- PdNiSi2 (space group Pmn21): vdW-DF formation enthalpy -0.29 eV atom⁻¹